Calculated properties

| crystal | symmetry | system | functional | remark | result |
|---|---|---|---|---|---|
| tin–tantalum neutral-atom pair in isolation | - | lowest electronic state found, classical scattering by the repulsive part of the potential, by centre-of-mass energy | scalar-relativistic LDA | not checked against measurements | MTCS at 100 eV 5.46 Å²; MTCS at 300 eV 3.54 Å²; MTCS at 1000 eV 2.04 Å²; MTCS at 3000 eV 1.15 Å² |
| TiB2 | P6/mmm, no. 191 | Mo_i diffusion | optB86b-vdW on r²SCAN geometries | not checked against measurements; may not be converged with the cell's size | solution energy at the highest saddle point, relative to bulk Mo 13.33 eV |
| a 3-atom Sb cluster on monolayer WS2 | - | lowest form found, unreacted with the surface | r²SCAN+rVV10 | this method missed its lab check; a much lower form may have been missed | −E_form per atom of the adsorbed cluster, relative to isolated adatoms (positive = stable) 1.69 eV; E_(N−1) + E_1 − E_N (adsorbed clusters and isolated adatom) 2.38 eV; E_b = (E_slab + n E_atom − E_cluster/slab)/n 1.92 eV |
| a-TiO2 with an OH site density of 4.1 sites/nm² | - | reaction C6H11O* + H2 → C6H12O + H* at a full inhibitor layer of 3-hexyne (bound by hexyne + H* → C6H11*; 2.7 per nm²), 1.46 nm² cell, gas at 10 Pa | transition-state theory on optB88-vdW//r²SCAN+rVV10 | r2SCAN+rVV10 missed its lab check on layers' densities and losses; one patch of a glass that a learned potential made | Arrhenius parameter E_a for the rate constant from the adsorbed state at 250 °C 1.61 eV; log10[k(250 °C)/s⁻¹] for the adsorbed precursor state reacting -5.4; log10 of the backward rate constant (s⁻¹) at 250 °C 11.5; E_a,des of the gaseous product at 250 °C (Arrhenius) 0.99 eV; log10 k_des (k_des in s⁻¹) for the gaseous product at 250 °C 8.6; log10 of the reactive sticking probability at 250 °C -21.0 |
| Si(111) whose top-layer Si atoms each carry one F | - | etch step (*Si)3Si• + HCl(g) → (*Si)3SiCl + H(g) (the dangling bond taking Cl from HCl), 1.15 nm² cell | transition-state theory on rev-vdW-DF2//r²SCAN+rVV10 | r2SCAN+rVV10 missed its lab check on barriers; semilocal DFT tends to lower or remove radicals' barriers | log10(rate/s⁻¹) per free site, from the gas at 1 Torr and 25 °C -4.2; log10(rate/s⁻¹) per free site, from the gas at 1 Torr and 250 °C -0.6; log10(rate/s⁻¹) per free site, from the gas at 1 Torr and 600 °C 1.5; common logarithm of the elementary-step rate constant in s⁻¹ at 25 °C, referenced to the adsorbed state 1.2; common logarithm of the elementary-step rate constant in s⁻¹ at 250 °C, referenced to the adsorbed state 6.1 |
| rutile TiO2 with 1 Ti replaced by Sc and 1 O by F in a supercell of 16 formula units | - | lowest arrangement found, stress-free, space group Cm, the ideal rutile cell's axes a ≤ b | r²SCAN+rVV10 | not checked against measurements; functionals disagree on how polar it is; the cell is polar, so this may be a frozen ferroelectric's response; undoped rutile TiO2 comes out much too soft; includes local shifts around the defects | P_ion (formal charges) 3.2 μC/cm² |
| bare (001)-oriented monoclinic WO3 surface | - | ordered monolayer of the phosphonic acid C12H27O3P (R-PO(OH)2 → RPO3H* + H*, R = dodecyl, H* on a surface anion), 1.84 molecules per nm², 1 per cell | rev-vdW-DF2 | this kind of calculation missed its lab check; such changes were mostly too negative; protons moved, so the layer isn't quite the equation's product | work function change upon coating (vacuum level shift, no band bending) -1.12 eV |
| a-HfO2 with an OH site density of 6.7 sites/nm² | - | reaction O-H* + Hf(OtBu)4 → O-Hf(OtBu)3* + tBuOH (Hf(OtBu)4 = tetrakis(tert-butoxo)hafnium) at a full inhibitor layer of butylphosphonic acid (bound by BuPO3H2 + OH* → PC4H10O3* + H2O; 3.3 per nm²), 1.19 nm² cell | HSE06-D3(BJ)//r²SCAN+rVV10 | not checked against measurements; crowded by its periodic images; from a constrained structure, not a true saddle; one patch of a glass that a learned potential made; other bonds change too | ΔE‡ (from the adsorbed state) 7.38 eV |
| wurtzite BeO | P63mc | interstitial Zn | DD-RSH-CAM | a lower state may be missing; the guest may have taken a host atom's site; this method missed its lab check on levels | ZPL (h⁺ capture at q = +1) 7.09 eV; Franck-Condon shift d_FC for capture of a hole by a center of charge +1 1.83 eV; luminescence band maximum for radiative capture of a hole by the defect with charge +1 5.26 eV; emission bandwidth at room temperature for hole capture by a center of charge +1 1.03 eV |
| Ir(111), with a quarter layer of O in fcc hollows (2×2) | - | C atom (in C14H17Ru; bonded to 3 C and Ru; one of 2 alike) of the adsorbed product of the step Ru(EtCp)2 → C14H17Ru* + H* (Ru(EtCp)2 dissociates at a C-H bond of an ethyl's CH3), coverage 0.98 per nm² | RPBE ΔSCF on r²SCAN+rVV10 geometries | its lab check passed, but had no case like this; the product may have lower forms | Fermi-referenced C 1s XPS binding energy calibrated to a single measured peak 284.08 eV |
| clean Cu(100) single-crystal surface | - | ordered monolayer of the thiol C18H38S (R-SH → RS* + ½ H2, R = octadecyl) | optB88-vdW on rev-vdW-DF2 geometries | not checked against measurements; without the metal adatoms that real thiolates bind; a small difference, which magnifies errors | reaction energy per additional molecule as coverage goes from 3.94 to 4.51 nm⁻² (negative if favourable) -3.2 eV; reaction energy per additional molecule as coverage goes from 4.51 to 5.26 nm⁻² (negative if favourable) -3.6 eV |
| monoclinic P21/c HfO2 with 6.25% cation-site Eu doping and 1.56% of O sites vacant for charge compensation | - | stress-free, one quasi-random Hf30Eu2O63 cell | DFT (r2SCAN) | not checked against measurements | pseudocubic lattice parameter, shortest axis 5.157 Å; pseudocubic lattice parameter b_pc, with a_pc ≤ b_pc ≤ c_pc 5.195 Å; maximum pseudocubic lattice parameter 5.329 Å |